YSc2In2N5 (space group I4/mmm); PET-OMAD-S (machine-learned potential); bulk elastic modulus 176 GPa
HfTaAu (space group P4/nmm); DFT (PBEsol); bulk elastic modulus 172 GPa
Y2Ag2Mg2Ga (space group Cm); PET-MAD-S 1.6 (machine-learned potential); bulk elastic modulus 61 GPa
La4Zn4SiGe3 (space group C2); DFT (PBEsol); bulk elastic modulus 79 GPa
ScInN2 (space group Pmc21); DFT (PBEsol); bulk elastic modulus 139 GPa
AuAsO4 (space group I-4); MACE-MPA-0 (machine-learned potential); bulk elastic modulus 36 GPa
Sr2SbSnP (space group P21/m); DFT (PBEsol); bulk elastic modulus 34 GPa
AlGa3S2Se4 (space group P1); DFT (PBEsol) (remark: doubtful: it relaxed to a cell whose proportions differ from the given one's by over 8%); bulk elastic modulus 32 GPa
CuAgBiO3 (space group Pc); DFT (PBEsol); bulk elastic modulus 76 GPa
La3NTeSe (space group P21/m); PET-OMAD-S (machine-learned potential); bulk elastic modulus 46 GPa
ZrAu4 (space group I4/mmm); PET-OMAD-S (machine-learned potential); bulk elastic modulus 154 GPa
Rb2KTa3O9 (space group P3m1); DFT (PBEsol); bulk elastic modulus 157 GPa